Calculated properties

- scotlandite (lead sulfite), (010) facet, 10.6 Å film: DFT-PBEsol calculated smallest direct gap 3.084 eV
- Sc2YTe4 (space group C2/m, No. 12), (001) facet, 19.2 Å film: DFT-HSE06 density of states within about 0.2 eV of the Fermi level 0.401 states/eV per atom
- zirconium triselenide (ZrSe3) (space group P2_1/m, No. 11), Ir_{Se} center (site 3 of 3), 1 in 24: rVV10 lattice constant a 5.451 Å, lattice constant b 3.790 Å, lattice constant c 9.599 Å, mean distance from the doped site to its 4 nearest neighbours 2.814 Å, change in volume per atom -0.777 %
- PdPt4Fe (space group P4/mmm, No. 123), (110) facet, 7.7 Å film: DFT-r2SCAN (remark: doubtful: it includes the strain energy of another functional's geometry) surface energy 2.01 J/m2
- potassium tetrachloroferrate(III) (KFeCl4) (space group P2_1/c, No. 14), (001) facet, 9.7 Å film: DFT-HSE06 mean distance to the nearest neighbour 2.382 Å, distance between the film's outermost nuclei 8.844 Å, shortest distance between two atoms 2.187 Å
- CdSbI (space group P21/m), sheet, 1 layer: rVV10 (remark: doubtful: the gap is so narrow that the bands may be inverted) mean electron mass 0.15 m_e
- Al3ScN4 (space group Amm2, No. 38), C_{N} center (next to 4 Al), 1 in 32: DD-RSH-CAM calculated gap between filled and empty levels 2.491 eV, net spin moment of the cell 1 μB, largest spin moment on one atom 0.331 μB
- V11W2 (space group R-3m), neutral W vacancy, 52-atom cell: DFT-r2SCAN mean outward shift of the defect site's first shell of neighbours -0.003 Å, largest shift of a host atom 0.161 Å
- Co3Fe2Mn (space group Cmmm, No. 65), (010) facet, 4.0 Å film: PBEsol+DMFT largest lasting moment of a d shell in the paramagnet 3.660 μB, largest instantaneous moment of a d shell 3.795 μB
- PbFe2SnO6 (space group Pmn21): DFT-r2SCAN (remark: not the ground state) largest spin moment on one atom 4.125 μB
- Sr2RaS3 (space group P-3m1, No. 164), V_{Ra} (q = 0) center, 24-atom cell: DFT-r2SCAN (remark: doubtful: the moment doesn't fit the electron count, so bands are partly filled on this k-mesh) calculated widest gap near the Fermi level 2.930 eV, calculated gap between filled and empty levels 0.000 eV
- CoRuNb (space group P6_3/mmc, No. 194), (11-20) facet, 8.4 Å film: DFT-HSE06 work function 4.64 eV